First-principles data

- CoNiSi2 (Pmc2_1), neutral point defect v_Si (next to 4 Co, 2 Ni and 2 Si), 32-atom cell, from the pure elements: DFT-LDA (remark: doubtful: it includes the strain energy of another functional's geometry) formation enthalpy 3.81 eV
- wurtzite zinc monosulfide (P6_3mc), point defect Br_S, 1 in 18: DFT (PBE) cell length a 3.896 Å, lattice parameter c 6.355 Å, average bond length at the dopant site (4 nearest neighbors) 2.681 Å, change in cell volume per atom 2.947 %
- WMo3S6Se2 (Pm): PBE+D3(BJ) heat of formation -0.92 eV atom⁻¹
- CoNiGeSi (P21), (100) surface, 9.2 Å film: DFT (PBE) electronic DOS in a window of about ±0.2 eV centered on the Fermi energy 0.626 states/eV per atom
- SnSb2Te4 (R-3m): DFT-LDA heat of formation -0.18 eV atom⁻¹; vs experiment: formation enthalpy = -140.4 kJ/mol (298 K, EMF)
- β-GaS (P63/mmc): PBE+D3(BJ) calculated energy gap 1.53 eV; vs experiment: band gap = 2.5 eV
- Sn2Ge2SeTe3 (Pm), two-dimensional crystal, 1 layer: rev-vdW-DF2 (remark: doubtful) cleavage energy 0.45 J m-2
- ordered Na0.75Li0.25F (Pm-3m): DFT-LDA calculated energy gap 6.11 eV
- SnO (tin(II) oxide) (Pmn2_1), two-dimensional crystal, 1 layer: MACE-MPA-0 (machine-learned potential) (remark: doubtful: it includes the strain energy of another functional's geometry) heat of formation -1.30 eV atom⁻¹
- V3B2 (P4/mbm): DFT (PBEsol) heat of formation -0.76 eV atom⁻¹; vs experiment: formation enthalpy = -303.76 kJ/mol (298 K)
- Heusler MnNi2Sb (110), 8.4 Å film: DFT-LDA magnetic moment 1.05 μ_B/atom
- InAlCO (P3m1): MACE-MPA-0 (machine-learned potential) heat of formation -0.64 eV atom⁻¹
- Ta2NbW5C2N6 (I4mm): DFT-LDA electronic DOS in a window of about ±0.4 eV centered on the Fermi energy 0.405 states/eV per atom, mixing energy relative to TaNb3CN3 and TaW3CN3 in the P4mm structure -1.691 meV per atom
- Cd3HgTe4 (P-43m): Stillinger-Weber (force field) mean atomic volume 33.9 Å³/atom
- Hf4Ti2C3N3 (C2/m), point defect B_C (next to 2 Hf and 4 Ti), 16.7% B: DFT (PBEsol) cell length a 10.51 Å, lattice constant b 3.170 Å, lattice parameter c 8.968 Å, average bond length at the dopant site (6 nearest neighbors) 2.231 Å, change in cell volume per atom 0.852 %
- LiInO2 (R-3m): DFT (PBEsol) C33 143.5 GPa, C44 32.06 GPa, Hill-averaged Poisson ratio 0.300, longitudinal sound speed in the polycrystalline material 5.298 km/s, polycrystalline shear wave velocity 2.831 km/s, Debye temperature from elastic constants 424.8 K
- WSeS (tungsten sulfide selenide) (P-6m2), neutral point defect Se_W (next to 3 S and 3 Se), 36-atom cell: DFT-LDA cell spin magnetic moment 0.073 μ_B, largest atomic spin magnetic moment 0.022 μ_B
- 2H-carborundum (P6_3mc), neutral point defect v_C, under +1.5% of biaxial strain in the (0001) plane, 36-atom cell: DFT (PBE) calculated largest energy gap near the Fermi level 1.517 eV, calculated E_LUMO − E_HOMO 0.000 eV; vs experiment: undoped SiC (2H, P63mc): band gap = 3.3 eV
- CdTeMoO6 (P-42_1m): GLLB-SC calculated energy gap 4.71 eV; vs experiment: band gap = 3.59 eV (tetragonal)
- PbSnO2 (Pmm2), two-dimensional crystal, 1 layer: MACE-MPA-0 (machine-learned potential) (remark: doubtful: it includes the strain energy of another functional's geometry) heat of formation -1.32 eV atom⁻¹
- rock-salt ZrC (Fm-3m), (001) surface, 9.4 Å film: DFT (PBE) mean nearest-neighbour distance 2.303 Å, separation of the film's two opposite outermost atomic planes 7.045 Å, shortest interatomic distance 2.256 Å
- orthorhombic platinum monosilicide (001), 8.9 Å film: DFT (PBEsol) mean nearest-neighbour distance 2.397 Å, separation of the film's two opposite outermost atomic planes 7.886 Å, shortest interatomic distance 2.367 Å
- ordered InSe0.5S0.5 (P6_3mc): r2SCAN+D3(BJ) directional harmonic mean hole mass ⟨1/m_h*⟩⁻¹ 0.268 m0
- In2Al4NP5 (P1), neutral point defect P_Al (site 3 of 4), 24-atom cell: r2SCAN meta-GGA mean outward relaxation of the nearest neighbours around the defect -0.046 Å, maximum host-atom displacement 0.131 Å
- B2 RuAl (Pm-3m), (110) surface, 8.5 Å film: DFT (PBE) mean nearest-neighbour distance 2.588 Å, separation of the film's two opposite outermost atomic planes 6.339 Å, shortest interatomic distance 2.582 Å
- WSiGe (010) (Pmmn), 12.1 Å film: DFT (PBE) electronic DOS in a window of about ±0.2 eV centered on the Fermi energy 0.653 states/eV per atom
- Pb3SnS4 (P4/mmm), In substituting for Sn, 1 in 4: r2SCAN meta-GGA cell length a 4.193 Å, lattice parameter c 11.85 Å, average bond length at the dopant site (6 nearest neighbors) 2.917 Å, change in cell volume per atom -0.494 %
- Li2CoCl4 (Cmmm), point defect Sb_Co, 1 in 4: DFT (PBEsol) cell length a 7.201 Å, lattice constant b 10.31 Å, lattice parameter c 3.552 Å, average bond length at the dopant site (6 nearest neighbors) 2.634 Å
- MoMnCo2P2 (Pmn21): DFT (PBE) (remark: doubtful: it includes the strain energy of another functional's geometry) heat of formation -0.61 eV atom⁻¹
- eta-TiNi3 (0001), 18.7 Å film: r2SCAN+rVV10 (remark: doubtful) electronic DOS in a window of about ±0.2 eV centered on the Fermi energy 0.292 states/eV per atom
- L10 iron platinum (110), 5.7 Å film: WC electronic DOS in a window of about ±0.2 eV centered on the Fermi energy 0.960 states/eV per atom, largest atomic spin magnetic moment 3.198 μ_B
- Zr3TiO8 (I-42m): DFT (PBEsol) heat of formation -3.44 eV atom⁻¹